Computed values

diamond (Fd-3m) with Al on 0.781% of the C sites (1.4×10²¹ cm⁻³), periodic array of neutral dopants, at the undoped r2SCAN lattice, no spin-orbit coupling
functional: r²SCAN
remark: not checked against measurements; its carriers are neither clearly free nor bound; the valence band edge is ill-defined
calculated average energy above E$_{v}$ of the dopant-induced gap band in the minority-spin channel: 0.30 eV
calculated lower edge of the spin-down (minority) in-gap impurity band relative to E$_{V}$: 0.15 eV
calculated in-gap IB maximum, E$_{max}$ − E$_{v}$ (minority spin): 0.54 eV
occupation of the minority-spin impurity band in the band gap: 57 %
in-gap IB weight on Al (minority spin, ↓): 13 %
weight on the first coordination shell of Al of the minority-spin impurity band (IB) within the bandgap: 32 %